Calculations on a substitutional Mn impurity at the C site in 4H-silicon carbide (Wyckoff 2a site, 4-fold coordinated by Si, mean neighbour distance 1.89 Å) with r²SCAN with HSE06 band edges (remark: this method missed its lab check) yield a highest stable charge state of 2 e and a minimum stable charge state of -1 e.
Calculations on the reaction F* + SiMe3(NMe2) → NMe2* + SiMe3F (SiMe3(NMe2) = (dimethylamino)trimethylsilane) on amorphous Al2O3 bearing 7.2 fluorine atoms per square nanometer (at a gas pressure of 10 Pa, in a 1.11 nm² simulation cell) with transition-state theory on ωB97M-V//r²SCAN+rVV10 (remark: not checked against measurements; one patch of a glass that a learned potential made; other bonds change too; the slab has a lower form) yield an Arrhenius-form activation energy for release of the gaseous product from the surface at 250 °C of 0.93 eV and a log10 of the rate coefficient for desorption of the gaseous product in s⁻¹ at 250 °C of 7.7.